DFT results

With HSE06+D3(BJ), we obtain for Pt3PdSe8 [R-3m] (remark: doubtful: it includes the strain energy of another functional's geometry) a formation energy from the elements of -0.37 eV per atom.
Calculations on La3RhAg2In3 [P-62m, no. 189] with optPBE-vdW yield a density of states within about 0.2 eV of the Fermi energy of 0.966 states/eV per atom.
In experiments on CdSe (hexagonal, P63mc), the electron affinity is 4.95 eV. With HSE06 hybrid DFT, we obtain for the CdSe (110) surface [P42/mnm, no. 136] (film 7.9 angstroms in thickness) an EA of 4.15 eV.
With r2SCAN meta-GGA, we obtain for GeSi8C [R3m, no. 160] a density of states within about 0.2 eV of the Fermi energy of 0.056 states/eV per atom.